| crystal | symmetry | method | result |
|---|---|---|---|
| trigonal RbRuAsO6 | P312 | r²SCAN | Vzz(Rb) -1.65 ×10²¹ V/m²; rubidium electric field gradient (EFG) asymmetry parameter 0.00; unsigned quadrupole coupling constant (QCC) of Rb 5.32 MHz; Rb NQR frequency ν_NQR (highest line) 2.66 MHz; Vzz(Ru) -40.6 ×10²¹ V/m²; ruthenium electric field gradient (EFG) asymmetry parameter 0.00 |
| orthorhombic Y2SnGe2 | Cmmm | r²SCAN | Vzz(Y) 3.97 ×10²¹ V/m²; yttrium electric field gradient (EFG) asymmetry parameter 0.33; Vzz(Sn) 15.9 ×10²¹ V/m²; tin electric field gradient (EFG) asymmetry parameter 0.47; Vzz(Ge) -11.1 ×10²¹ V/m²; germanium electric field gradient (EFG) asymmetry parameter 0.93 |
| cubic CuPd5Se8 | F-43m | r²SCAN | Vzz(Cu) 0.00 ×10²¹ V/m² |
| monoclinic BaMnSi2S6 | C2/c | r²SCAN | Vzz(Ba) 9.25 ×10²¹ V/m²; barium electric field gradient (EFG) asymmetry parameter 0.29; unsigned quadrupole coupling constant (QCC) of Ba 52.8 MHz; Ba NQR frequency ν_NQR (highest line) 26.8 MHz; Vzz(Mn) -2.55 ×10²¹ V/m²; manganese electric field gradient (EFG) asymmetry parameter 0.12 |